At the r²SCAN level, As1 Ga4 P1 Sb2 (space group Amm2) shows a lowest optical phonon at the zone centre (negative if imaginary) of 49.62 cm⁻¹, a mean lattice thermal conductivity at 300 K of 22.65 W/(m K) and a mean lattice thermal conductivity at 300 K with a single isotope of each element of 23.13 W/(m K).